Simulation summary

| formula | symmetry | system | theory | remark | result |
|---|---|---|---|---|---|
| LaCoAlGa | #36 | - | HSE06 | - | calculated band gap 0.00 eV |
| Sc4Ru | R-3m | - | SevenNet-0 (machine-learned potential) | - | lowest optical phonon at the zone centre (negative if imaginary) 22.96 cm⁻¹ |
| NbCo$_{3}$Si$_{2}$ | #123 | - | MS2 | doubtful: it includes the strain energy of another functional's geometry | formation energy -0.39 eV per atom |
| hexagonal zirconium monoxide | - | biaxially strained by +1.5% in the (0001) plane, cell otherwise fixed | LDA | - | density of states within about 0.2 eV of the Fermi level 0.076 states/eV per atom |
| K$_{3}$Na$_{2}$AuO$_{2}$Te | #115 | +1% isotropic strain within the (001) plane | PBEsol | - | hole mass (harmonic mean over directions) 1.411 m_e; energy relative to the unstrained cell 0.766 meV/atom; mean in-plane stress, positive in tension 0.517 GPa |
| Pd$_{3}$Si$_{4}$ | #166 | - | PET-MAD-S 1.6 (machine-learned potential) | - | volume 15.7 Å³ per atom |
| Ag$_{2}$NiSiTe$_{4}$ | #121 | - | r2SCAN-L | doubtful: it includes the strain energy of another functional's geometry | formation energy -0.04 eV per atom |
| BaAs$_{3}$ | #12 | - | LDA | - | density of states within about 0.2 eV of the Fermi level 0.121 states/eV per atom |